First-principles data

SiGe:C (F-43m, N_C = 2.2×10²⁰ cm⁻³, 0.926% of Si sites), ordered alloy phase, periodic dopants in the neutral charge state, undoped r2SCAN lattice vectors, spin-orbit effects omitted by r2SCAN (remark: not checked against measurements) -> doping-induced valence band edge shift (aligned at the host cores) -0.003 eV, VBM spectral weight 99 %, carbon character of the valence band edge 0.5 %, ΔE_CBM (doped minus undoped, host cores aligned) 0.001 eV, spectral weight retained by the conduction band edge 99 %, C character at the bottom of the conduction band 0.5 %
bare NiAl (110) substrate, surface Ni atom (bonded to 6 Al and 4 Ni, and to C of the adsorbate; 0.1 Å below the adsorbate-free surface's top heavy atom; one of 2 alike) beside reacted GaMe3 (split into C2H6Ga (on Ni) and CH3 (on Al and Ni)), adsorbate coverage of 1.08 per nm² by PBEsol ΔSCF on r2SCAN+rVV10 geometries (remark: its lab check passed, but had no case like this; other products may be lower) -> Fermi-referenced Ni 2p3/2 XPS binding energy calibrated to a single measured peak 852.60 eV, ΔBE(Ni 2p3/2) vs. the substrate peak -0.27 eV
silicon (110), monolayer hydrogen-terminated (one H per top Si atom), after 2.4 H per nm² are replaced by chlorine, surface unit cell of 1.25 nm² by HSE06//r2SCAN+rVV10 (remark: r2SCAN+rVV10 missed its lab check on level shifts) -> E_vac(modified) − E_vac(unmodified), each relative to the potential deep in the slab 0.50 eV
gas-phase dissociative ionization e⁻ + InMeEt → InMe + C2H5⁺ + 2 e⁻ by CCSD(T)//ωB97X-D3(BJ) (remark: not checked against measurements) -> minimum energy thermochemically required for the reaction at 0 K 8.93 eV
gas-phase dissociation BCl2(dmae) → BCl(dmae) + Cl, dmae: 2-dimethylaminoethoxo by PBE0-D3(BJ)//ωB97X-D3(BJ) (remark: not checked against measurements) -> bond strength (BDE, 0 K) 5.04 eV
adsorbate-free Ru (0001) facet, O atom (bonded to N, and to Ru of the surface) of intact adsorbed N2O, adsorbate coverage of 0.99 per nm² by r2SCAN+rVV10 (remark: at best metastable, as a reacted form is lower) -> bonded O–N distance 1.37 Å, adsorbate–surface O–Ru bond length 2.06 Å, height along the surface normal, measured from the adsorbate-free slab's topmost heavy atom 2.0 Å
reaction CF3C(O)2CHC(CF3)O* → hfac* + O* on Rh(111), hfac: hexafluoroacetylacetonate by rev-vdW-DF2 -> carbon-oxygen distance in the activated complex (bond being broken) 1.69 Å, magnitude of the TS imaginary frequency with the slab atoms held fixed 268 cm^-1, Bader charge on the adsorbate in the transition state (net) -1.52 e, ZPE correction to Ea,fwd -0.05 eV
BBr2 adsorbed on W(110) by rev-vdW-DF2 (remark: this method missed its lab check; some starts fell apart, so it may be short-lived) -> energy of formation from HBr(g), BH₃(g) and H₂(g) -3.52 eV
β-silicon nitride, Ir at the Si position by r2SCAN with HSE06 band edges (remark: the carriers may be the host's own; a charge may not be stable) -> lowest value of q among the stable charge states -5 e
InAs model cluster In(OH)₂(H₂O)-AsH₂ at the third transition state of its indium–arsenic bond cleavage by HCl in aqueous medium, 3 further explicit waters, etchant at 1 mol/L, its parts already together, a path on which the metal first binds the new group; at this point: In-As breaks by B3LYP-D4/C-PCM -> In(central)–As(leaving) bond length 3.450 Å, imaginary-mode frequency νi (magnitude) 56 cm^-1
N-doped amorphous In-Zn-O (one N_O, In:Zn = 1:1), on the O site with neighbors Zn (1.93 Å), Zn (1.95 Å), In (2.05 Å) and Zn (2.18 Å) in the pristine host by HISS (remark: a learned potential made the glass; not checked against measurements, and a related check on crystals missed; a single hole may be bound too weakly; one site in one model) -> E_CBM - E(+1/0) 0.55 eV, E_CBM - E(0/-1) 0.79 eV, E(+1/0) - E_VBM 2.34 eV, E(0/-1) - E_VBM 2.10 eV
atomic F adsorbed on bare TiN(100), coverage 0.86 per nm² by r2SCAN+rVV10 (remark: this method missed its lab check) -> energy of adsorption, negative when adsorption is favorable -5.56 eV, adsorption energy with respect to 1/2 F₂(g) -4.69 eV
gaseous IrH(SiH3)Cl3 by r2SCAN-D4//ωB97X-D3(BJ) (remark: a ground state's spin is unsure; a species has a lower, rearranged form; strong spin-orbit coupling is left out) -> singlet–triplet gap (ET − ES) -24.1 kJ/mol
surface reaction RhH(PF₃)₄_ads → RhH(PF₃)₃_ads + PF₃_ads at the Al/Rh-terminated (110) surface of RhAl by harmonic transition-state theory on RPBE//rev-vdW-DF2 -> log10(k_rev/s⁻¹) at 300 °C, per site at unit coverages -15.4, log10 of the reaction probability per gas-surface collision at 300 °C -18.3
gas-phase reaction [Sc(OtBu)3]2 → 2 Sc(OtBu)3 by a collision-limit estimate on r2SCAN-D4//PBE0-D3(BJ) (remark: not checked against measurements) -> log10 of an upper bound on the high-pressure rate constant in s⁻¹ at 200 °C -7.4, log10 of an upper bound on the high-pressure rate constant in s⁻¹ at 300 °C -1.9, log10 of an upper bound on the high-pressure rate constant in s⁻¹ at 400 °C 2.0
cleavage of the Si–O bond by aqueous OH⁻ in the Si(OH)₂F-OSiH₃ cluster model of SiO₂, 1 further explicit water, etchant at 1 mol/L, associative path by ωB97M-V/C-PCM//B3LYP-D4 (remark: this method missed its lab check; the change with temperature is unreliable; with so few waters the separated reactants lie too high, so the etchant seems too reactive) -> common logarithm of the transition-state theory (TST) rate per bond per second in 1 molar etchant at 80 °C 6.2
atomic O/GaN(101̄0), clean surface, 1.01 adsorbates per nm² by r2SCAN+rVV10 (remark: not checked against measurements) -> energy of adsorption, negative when adsorption is favorable -3.28 eV, adsorption energy with respect to 1/2 O₂(g) -0.45 eV
an O vacancy holding one H in amorphous In-Ga-Zn oxide (In:Ga:Zn = 2:1:3), mean over sites, Fermi level at the conduction band minimum, against ½O2 and ½H2 by HISS (remark: a learned potential made the glass; not checked against measurements) -> E_form, charge state +1 3.46 eV
α-quartz silicon dioxide, C at the O position neighboring Mg at the Si position, charge +1, C1 symmetry, atom: the defect's C, with 2 O and 1 Si as neighbours by r2SCAN -> largest wavenumber from the one-atom partial Hessian (rest of the lattice frozen) 1007 cm^-1, ν̃_E (intermediate-stiffness axis, all other atoms fixed) 742 cm^-1, lowest vibrational wavenumber from the single-atom partial Hessian (all other atoms frozen) 401 cm^-1
amorphous oxide with a metal composition of In:Ga:Zn = 3:1:2, O atom (bonded to 2 In and 1 Ga; 3.67 Å from the defect) at interstitial H (charge +1; as a hydroxyl; nearest metals Zn at 2.3 Å, Zn at 2.3 Å, Zn at 2.5 Å, In at 2.6 Å and In at 2.7 Å) by HSE06 on r2SCAN geometries (remark: such values missed their lab check; a learned potential made the glass) -> ¹⁷O quadrupole coupling C_Q (eQV_zz/h) -3.44 MHz
surface step CH₃CC* + O* → CH₂CC* + OH* on the (0001) face of cobalt by optB88-vdW//rev-vdW-DF2 (remark: the same calculation in rev-vdW-DF2 missed its lab check) -> reaction barrier referenced to the separately adsorbed reactants 1.38 eV
reaction SiCH3* + H* → CH4* + Si* on Si-terminated tetragonal MoSi2(112) precovered with 14.5 O per nm², 1.24 nm² surface supercell by harmonic transition-state theory on r2SCAN+rVV10//rev-vdW-DF2 (remark: the same calculation in rev-vdW-DF2 missed its lab check on clean surfaces' barriers; the surface itself rearranges; the layer rearranges into a higher form than its reference, and a lower one may exist; the layer has a lower arrangement that the search missed; may include a further rebuilding of the surface; the products may have a lower form, or attract) -> log10(k_rev/s⁻¹) at 300 °C, per site at unit coverages 8.8
polar o-Hf₀.₅Zr₀.₅O₂ with 18.8% of the cations replaced by Fe and 4.69% of the O sites left vacant as compensation, zero external stress, single Hf₁₃Zr₁₃Fe₆O₆₁ SQS cell, concerted ferroelectric switching by O migration across the cation layers via Pbcm by r2SCAN+rVV10 (remark: an electronic state is unsure) -> mean anion displacement between the two polarization states, relative to the cations 0.774 Å, path-averaged effective charge of an anion -2.02 e
anatase TiO2, (001) film at +3% biaxial strain, space group P41212 by HSE06 on r2SCAN+rVV10 geometries (remark: not checked against measurements) -> computed band gap 3.57 eV
Ti (P63/mmc), in shear on (0001) along [2-1-10], other stresses relaxed by PBEsol (remark: not checked against measurements; in r2SCAN the structure is unstable, or nearly so, even before it's strained; sensitive to the electronic smearing; earlier instabilities weren't tested) -> shear strain (engineering) at peak stress 17.5 %
hydrogen interstitial (H_i) in a-In-Ga-Zn-O with In:Ga:Zn = 2:1:2, +1 charge state, OH with O bonded to Zn×3 (1.96/1.96/2.19 Å), d(H···O) = 1.99 Å to the next O by r2SCAN (remark: a learned potential made the glass; this method's wavenumbers just missed their lab check) -> harmonic O-H stretching frequency 3489 cm^-1, O–H bond distance 0.978 Å, Bader atomic charge of H 0.60 e
vapor-phase ligand metathesis of Ir(CH₂CHCH₂)(CO)₃ with BH₃ giving IrH(CO)₃ and BH₂CH₂CHCH₂ by ωB97X-D3(BJ) -> length of the reacting Ir–C bond in the first reactant 2.13 Å, Mayer bond index for the Ir-C bond that reacts in the first reactant 1.79, Ir Hirshfeld charge (first reactant) 0.07 e, length of the reacting B–H bond in the second reactant 1.20 Å, MBO(B–H) for the reacting bond in the second reactant 0.98, charge on the boron centre in the second reactant by Hirshfeld partitioning 0.18 e
reaction AlCl₂(NH₃)(g) → AlCl(NH₃)(g) + Cl(g) by CCSD(T)//ωB97X-D3(BJ) (remark: not checked against measurements) -> bond strength (BDE, 0 K) 3.70 eV
amorphous HfO₂ with 6.7 OH/nm², reaction Ru(tmm)(CO)3 → Ru(tmm)(CO)2* + CO (Ru(tmm)(CO)3 = tricarbonyl(trimethylenemethane)ruthenium) at a full inhibitor layer of aniline (bound by aniline + OH* → C6H6N* + H2O; 4.2 per nm²), 1.19 nm² surface unit cell by r2SCAN+rVV10 (remark: not checked against measurements; a surface atom is drawn up, over an unknown barrier; from a constrained structure, not a true saddle; one patch of a glass that a learned potential made) -> saddle-point energy relative to the isolated reactants 3.02 eV, activation barrier from the adsorbed state 3.51 eV, increase in TS energy caused by the inhibitor, relative to the uninhibited surface, each at its best site 2.31 eV
gas-phase reaction RuCp(SiH3)(CO)2 → RuCp(CO)2 + SiH3 by a collision-limit estimate on PBE0-D3(BJ) (remark: not checked against measurements) -> log10 of an upper bound on the high-pressure rate constant in s⁻¹ at 200 °C -14.1, log10 of an upper bound on the high-pressure rate constant in s⁻¹ at 300 °C -8.4, log10 of an upper bound on the high-pressure rate constant in s⁻¹ at 400 °C -4.3
bare Ir(111), surface Ir atom (bonded to H and 9 Ir; level with the adsorbate-free surface's top heavy atom; one of 4 alike) beside reacted H2 (split into 2 × H (on Ir)), coverage 0.98 per nm² by RPBE ΔSCF on r2SCAN+rVV10 geometries (remark: other products may be lower) -> Fermi-referenced Ir 4f7/2 XPS binding energy calibrated to a single measured peak 60.32 eV, ΔBE(Ir 4f7/2) vs. the substrate peak -0.49 eV
Σ17 (410)[001] symmetric tilt grain boundary in rock-salt HfN by PBEsol with spin–orbit coupling + Landauer transport (remark: the same calculation in r2SCAN missed its lab check on pure metals' clean boundaries) -> RA 1.52 fΩ m², average reflection probability R 61.7 %, area-normalised Landauer conductance, G/A 0.4052 ×10¹⁵ S/m²